r²SCAN run on thoreaulite (Ta2SnO6), Sc incorporated on the Ta sublattice (ScTa), substitution level 1/8 finished: substitution energy = 1.06 eV
HISS run on Sc2V2Ge2N in I4/mmm, Sn incorporated on the Ge sublattice (Sn_Ge), substitution level 1/10 (remark: doubtful: the cell isn't fully relaxed) finished: electronic density of states near the Fermi level (within about 0.4 eV) = 0.388 states/eV per atom
r²SCAN run on (1 0 0)-oriented CaTi2Ga4 surface in I4/mmm, 10.2-Å-thick slab finished: E_surf = 1.49 J m⁻²
HSE06+D3(BJ) run on Li2HfBr6 in P-31m, neutral F interstitial, 27-atom cell finished: calculated largest E_g near the Fermi energy = 2.509 eV, calculated highest occupied to lowest unoccupied eigenvalue gap = 1.622 eV, net spin magnetic moment per cell = 1 μB, largest local magnetic moment (spin contribution) = 0.457 μB
rVV10 run on TaPt3Se6Te2 in P3m1 finished: electronic density of states near the Fermi level (within about 0.4 eV) = 0.453 states/eV per atom
mBEEF run on Cd5SSe3Te in Cm, neutral Se-site vacancy (VSe) (site 2 of 3), 30 atoms per supercell finished: calculated largest E_g near the Fermi energy = 0.850 eV, calculated highest occupied to lowest unoccupied eigenvalue gap = 0.850 eV
GGA-PBEsol run on CoCu2 in P2/m, (001) surface, 18.5 Å film finished: WF = 5.08 eV
HISS run on Co5Si3 in P63/mcm, Cu incorporated on the Co sublattice (CuCo) (8-fold site), substitution level 1/20 finished: electronic density of states near the Fermi level (within about 0.4 eV) = 0.092 states/eV per atom, near-E_F spin polarization = 97.06 %, net spin magnetic moment per cell = 22 μB, largest local magnetic moment (spin contribution) = 1.671 μB
GGA-PBEsol run on ordered BaIn3.5Al0.5 in P-4m2, neutral Ba-site vacancy (VBa), 30-atom supercell, referenced to the pure elements finished: defect formation energy = 2.97 eV
GGA-PBEsol run on (0 1 0)-oriented MnAl2 surface in Fddd, 7.9-Å-thick slab finished: E_surf = 2.26 J m⁻²
HSE run on ramsdellite-type titanium dioxide, Ir incorporated on the Ti sublattice (IrTi), substitution level 1/8 finished: calculated largest E_g near the Fermi energy = 1.702 eV, calculated highest occupied to lowest unoccupied eigenvalue gap = 1.702 eV, net spin magnetic moment per cell = 1 μB, largest local magnetic moment (spin contribution) = 0.568 μB; vs experiment: undoped TiO2 (phase not stated): band gap = 3.2 eV
HSE run on Mn2Ni3Si in P63/mmc, Sn incorporated on the Si sublattice (SnSi), substitution level 1/6 finished: substitution energy = 1.47 eV